A (10-11)-oriented surface of trigonal SnGe2 [P-3m1] was studied in r²SCAN, where its surface energy σ equals 0.91 J m-2. A (0001)-oriented surface of rhombohedral Cs11Be3Ge4F13 [R3] was studied in r²SCAN (remark: may be polar), where its surface energy σ equals 0.18 J m-2. Within r²SCAN, the (101) surface of Ca5Pt3 [I4/mcm] is found to have a surface energy σ of 0.75 J m-2. Within r²SCAN, the (310) surface of AcVO4 [I41/amd] is found to have a surface energy σ of 0.64 J m-2. The (211) surface of ZrNi4As2 [P42/mnm] was studied in r²SCAN, where its surface energy σ equals 1.52 J m-2. Within r²SCAN, a (11-20)-oriented surface of rhombohedral W2TeSe3 [R3m] is found to have a surface energy σ of 0.89 J m-2. Within r²SCAN, the (001) surface of MnGaGe [P4/nmm] is found to have a surface energy σ of 1.09 J m-2. A (1 1 0)-oriented surface of tetragonal YPt8Cu4 [I4/mmm] was studied in r²SCAN, where its surface energy σ equals 1.65 J m-2. Within r²SCAN, a (1 1 0)-oriented surface of orthorhombic Ti2Pd2Pt [Cmcm] is found to have a surface energy σ of 1.85 J m-2. Within r2SCAN+rVV10, a (11-20)-oriented surface of hexagonal MgAl2Te4 [P6_3mc] is found to have a surface energy σ of 0.42 J m-2. Within r²SCAN, a (3 1 1)-oriented surface of C15 CeOs2 is found to have a surface energy σ of 2.07 J m-2. Within r2SCAN+rVV10, the (010) surface of Cs2Ge2SiO7 [C2/c] is found to have a surface energy σ of 0.38 J m-2. A (3-2-12)-oriented surface of rhombohedral Ti6Ru7Al [R-3] was studied in r²SCAN, where its surface energy σ equals 2.81 J m-2. Within r2SCAN+rVV10, a (11-26)-oriented surface of trigonal Ba3Cu4P2 [P-3m1] is found to have a surface energy σ of 0.80 J m-2. A (1 0 1)-oriented surface of monoclinic LiCuGa2O4 [Pc] was studied in r²SCAN, where its surface energy σ equals 1.15 J m-2. A (1 0 1)-oriented surface of tetragonal NbV2O6 [P4_2/mnm] was studied in r²SCAN, where its surface energy σ equals 1.04 J m-2. Within r2SCAN+rVV10, a (1 0 0)-oriented surface of monoclinic MgV2O4(OH)4 [C2] is found to have a surface energy σ of 0.31 J m-2. The (100) surface of BaLaScOsSiO3 [Pbcm] was studied in r²SCAN, where its surface energy σ equals 0.47 J m-2. Within r2SCAN+rVV10, a (01-15)-oriented surface of rhombohedral sodium niobate [R3c] is found to have a surface energy σ of 1.23 J m-2. Within GGA-PBEsol, a (0001)-oriented surface of rhombohedral Hf9C8O2 [R-3m] is found to have a surface energy σ of 0.13 J m-2. Within r²SCAN, the (102) surface of Rb2AgSbO4 [P4/mmm] is found to have a surface energy σ of 0.62 J m-2. Within r2SCAN+rVV10, the (211) surface of Li2BaGeTe4 [I-42m] is found to have a surface energy σ of 0.46 J m-2. A (1 1 -1)-oriented surface of monoclinic MnSnSi2O6 [C2/c] was studied in r2SCAN+U, where its surface energy σ equals 0.71 J m-2. The (112) surface of ScNb4Ge3 [I4/mcm] was studied in r²SCAN, where its surface energy σ equals 1.78 J m-2.